First-principles data

[PBEsol] anatase TiO2 with 2 Y for Ti and 2 interstitial H in 8 formula units, lowest arrangement found, stress-free, space group P1, the ideal anatase cell's axes a ≤ b (remark: the same calculation in r2SCAN+rVV10 missed its lab check; the anatase cell is partly reconstructed): soft TO mode frequency for E ∥ a = 77 cm-1, polar soft-mode frequency ωSM along b = 92 cm-1, soft-mode frequency along the c axis = 227 cm-1, Δε_soft/ε_ion along a = 0.14, relative weight of the soft mode in the phonon part of the permittivity (E ∥ b) = 0.14, Δε_soft/ε_ion along c = 0.18
[r2SCAN+rVV10] rutile TiO2 codoped with 1 Al_Ti and 1 Ta_Ti per 8 f.u., lowest arrangement found, (001) film at 0% biaxial strain, space group Cm, the ideal rutile cell's axes a ≤ b (remark: this method missed its lab check; the cell is polar, so this may be a frozen ferroelectric's response; r2SCAN+rVV10 missed a lab check of how strain shifts anatase's soft mode; undoped rutile TiO2 comes out much too soft): soft TO mode frequency for E ∥ a = 116 cm-1, polar soft-mode frequency ωSM along b = 116 cm-1, soft-mode frequency along the c axis = 116 cm-1, Δε_soft/ε_ion along a = 0.20, relative weight of the soft mode in the phonon part of the permittivity (E ∥ b) = 0.20, Δε_soft/ε_ion along c = 0.12
[PBEsol] perovskite BaZrO3, stress-free, space group I4/mcm, pseudocubic axes a ≤ b ≤ c (remark: the same calculation in r2SCAN+rVV10 missed its lab check; its symmetry isn't settled): soft TO mode frequency for E ∥ a = 104 cm-1, polar soft-mode frequency ωSM along b = 104 cm-1, soft-mode frequency along the c axis = 113 cm-1, Δε_soft/ε_ion along a = 0.57, relative weight of the soft mode in the phonon part of the permittivity (E ∥ b) = 0.57, Δε_soft/ε_ion along c = 0.51
[LDA] perovskite CaTiO3 with 2 La for Ca and 2 Al for Ti in 8 formula units, one quasi-random cell, stress-free, space group P1, pseudocubic axes a ≤ b ≤ c (remark: the same calculation in r2SCAN+rVV10 missed its lab check; the perovskite cell's tilts and polarity may come from its cation order; the cell is polar, so this may be a frozen ferroelectric's response): soft TO mode frequency for E ∥ a = 97 cm-1, polar soft-mode frequency ωSM along b = 113 cm-1, soft-mode frequency along the c axis = 143 cm-1, Δε_soft/ε_ion along a = 0.14, relative weight of the soft mode in the phonon part of the permittivity (E ∥ b) = 0.22, Δε_soft/ε_ion along c = 0.11
[PBEsol] anatase TiO2 co-doped with 1 Y and 1 Ta on Ti sites per 8 formula units, lowest arrangement found, stress-free, space group P1, the ideal anatase cell's axes a ≤ b (remark: the same calculation in r2SCAN+rVV10 missed its lab check; the cell is polar, so this may be a frozen ferroelectric's response): soft TO mode frequency for E ∥ a = 126 cm-1, polar soft-mode frequency ωSM along b = 130 cm-1, soft-mode frequency along the c axis = 264 cm-1, Δε_soft/ε_ion along a = 0.20, relative weight of the soft mode in the phonon part of the permittivity (E ∥ b) = 0.18, Δε_soft/ε_ion along c = 0.20
[r2SCAN+rVV10] Ti-site co-substituted SrTiO3 perovskite (1 Sc + 1 Ta, 4-f.u. cell), lowest arrangement found, stress-free, space group P1, pseudocubic axes a ≤ b ≤ c (remark: this method missed its lab check; functionals disagree on how polar it is; the cell is polar, so this may be a frozen ferroelectric's response; its symmetry isn't settled; omits the quantum motion that keeps real SrTiO3 non-polar): soft TO mode frequency for E ∥ a = 89 cm-1, polar soft-mode frequency ωSM along b = 89 cm-1, soft-mode frequency along the c axis = 113 cm-1, Δε_soft/ε_ion along a = 0.19, relative weight of the soft mode in the phonon part of the permittivity (E ∥ b) = 0.18, Δε_soft/ε_ion along c = 0.23
[r2SCAN+rVV10] TiO2 in the rutile structure with Si occupying 1 of the Ti sites in 8 formula units, (001) film at -2% biaxial strain, space group C2/m, the ideal rutile cell's axes a ≤ b (remark: this method missed its lab check; r2SCAN+rVV10 missed a lab check of how strain shifts anatase's soft mode; undoped rutile TiO2 comes out much too soft): soft TO mode frequency for E ∥ a = 150 cm-1, polar soft-mode frequency ωSM along b = 150 cm-1, soft-mode frequency along the c axis = 127 cm-1, Δε_soft/ε_ion along a = 0.33, relative weight of the soft mode in the phonon part of the permittivity (E ∥ b) = 0.33, Δε_soft/ε_ion along c = 0.16
[LDA] 4-formula-unit SrTiO3 perovskite supercell with 1 Hf substituted for Ti, (001) film at +3% biaxial strain, space group P2, pseudocubic axes a ≤ b (remark: the same calculation in r2SCAN+rVV10 missed its lab check; for one orientation of the dopants; the cell is polar, so this may be a frozen ferroelectric's response; its symmetry isn't settled; r2SCAN+rVV10 missed a lab check of how strain shifts anatase's soft mode; omits the quantum motion that keeps real SrTiO3 non-polar): soft TO mode frequency for E ∥ a = 70 cm-1, polar soft-mode frequency ωSM along b = 70 cm-1, soft-mode frequency along the c axis = 21 cm-1, Δε_soft/ε_ion along a = 0.11, relative weight of the soft mode in the phonon part of the permittivity (E ∥ b) = 0.11, Δε_soft/ε_ion along c = 0.52
[PBEsol] defective rutile TiO2 with 2 O substituted by N and 1 additional O atom removed in a cell of 16 formula units, lowest arrangement found, stress-free, space group Cm, the ideal rutile cell's axes a ≤ b (remark: the same calculation in r2SCAN+rVV10 missed its lab check; the cell is polar, so this may be a frozen ferroelectric's response; undoped rutile TiO2 comes out much too soft): soft TO mode frequency for E ∥ a = 55 cm-1, polar soft-mode frequency ωSM along b = 55 cm-1, soft-mode frequency along the c axis = 55 cm-1, Δε_soft/ε_ion along a = 0.19, relative weight of the soft mode in the phonon part of the permittivity (E ∥ b) = 0.19, Δε_soft/ε_ion along c = 0.57
[r2SCAN+rVV10] anatase TiO2 with 1 Pb for Ti and 2 F for O in 8 formula units, lowest arrangement found, stress-free, space group P-42m, the ideal anatase cell's axes a ≤ b (remark: this method missed its lab check): soft TO mode frequency for E ∥ a = 47 cm-1, polar soft-mode frequency ωSM along b = 47 cm-1, soft-mode frequency along the c axis = 105 cm-1, Δε_soft/ε_ion along a = 0.11, relative weight of the soft mode in the phonon part of the permittivity (E ∥ b) = 0.11, Δε_soft/ε_ion along c = 0.13
[LDA] anatase-type TiO2 containing 1 oxygen vacancy and 1 Ti-site Mg for every 12 formula units, lowest arrangement found, stress-free, space group P1, the ideal anatase cell's axes a ≤ b (remark: the same calculation in r2SCAN+rVV10 missed its lab check): soft TO mode frequency for E ∥ a = 281 cm-1, polar soft-mode frequency ωSM along b = 255 cm-1, soft-mode frequency along the c axis = 345 cm-1, Δε_soft/ε_ion along a = 0.20, relative weight of the soft mode in the phonon part of the permittivity (E ∥ b) = 0.23, Δε_soft/ε_ion along c = 0.15
[LDA] rutile TiO2 with 1 La for Ti and 1 Ta for Ti in 8 formula units, lowest arrangement found, stress-free, space group P1, the ideal rutile cell's axes a ≤ b (remark: the same calculation in r2SCAN+rVV10 missed its lab check; the rutile cell is partly reconstructed; the cell is polar, so this may be a frozen ferroelectric's response; undoped rutile TiO2 comes out much too soft): soft TO mode frequency for E ∥ a = 50 cm-1, polar soft-mode frequency ωSM along b = 235 cm-1, soft-mode frequency along the c axis = 108 cm-1, Δε_soft/ε_ion along a = 0.12, relative weight of the soft mode in the phonon part of the permittivity (E ∥ b) = 0.10, Δε_soft/ε_ion along c = 0.34
[LDA] rutile TiO2 with 2 Sc for Ti and 1 O vacancy in 8 formula units, lowest arrangement found, (110) film clamped to the lattice of IrO2, space group Imm2, the ideal rutile cell's axes a ≤ b (remark: the same calculation in r2SCAN+rVV10 missed its lab check; for one orientation of the dopants; r2SCAN+rVV10 missed a lab check of how strain shifts anatase's soft mode; undoped rutile TiO2 comes out much too soft): soft TO mode frequency for E ∥ a = 211 cm-1, polar soft-mode frequency ωSM along b = 211 cm-1, soft-mode frequency along the c axis = 89 cm-1, Δε_soft/ε_ion along a = 0.12, relative weight of the soft mode in the phonon part of the permittivity (E ∥ b) = 0.12, Δε_soft/ε_ion along c = 0.21
[r2SCAN+rVV10] perovskite SrTiO3 with 4 Ba for Sr in 8 formula units, one quasi-random cell, (001) film at +3% biaxial strain, space group Ama2, pseudocubic axes a ≤ b (remark: this method missed its lab check; for one orientation of the dopants; the cell is polar, so this may be a frozen ferroelectric's response; r2SCAN+rVV10 missed a lab check of how strain shifts anatase's soft mode; omits the quantum motion that keeps real SrTiO3 non-polar): soft TO mode frequency for E ∥ a = 142 cm-1, polar soft-mode frequency ωSM along b = 142 cm-1, soft-mode frequency along the c axis = 152 cm-1, Δε_soft/ε_ion along a = 0.19, relative weight of the soft mode in the phonon part of the permittivity (E ∥ b) = 0.19, Δε_soft/ε_ion along c = 0.20
[LDA] anatase TiO2 with 1 Al for Ti and 1 V for Ti in 8 formula units, lowest arrangement found, stress-free, space group P-42m, the ideal anatase cell's axes a ≤ b (remark: the same calculation in r2SCAN+rVV10 missed its lab check; functionals disagree on whether it's polar): soft TO mode frequency for E ∥ a = 57 cm-1, polar soft-mode frequency ωSM along b = 57 cm-1, soft-mode frequency along the c axis = 221 cm-1, Δε_soft/ε_ion along a = 0.26, relative weight of the soft mode in the phonon part of the permittivity (E ∥ b) = 0.26, Δε_soft/ε_ion along c = 0.17
[r2SCAN+rVV10] rutile-type TiO2–ZrO2 superlattice with (001) interfaces, 2 and 1 cation planes in turn, stress-free, space group C2/c, the ideal rutile cell's axes a ≤ b (remark: this method missed its lab check; the rutile cell can't hold a distortion that may lower it; its symmetry isn't settled; undoped rutile TiO2 comes out much too soft): soft TO mode frequency for E ∥ a = 6 cm-1, polar soft-mode frequency ωSM along b = 6 cm-1, soft-mode frequency along the c axis = 183 cm-1, Δε_soft/ε_ion along a = 0.16, relative weight of the soft mode in the phonon part of the permittivity (E ∥ b) = 0.16, Δε_soft/ε_ion along c = 0.75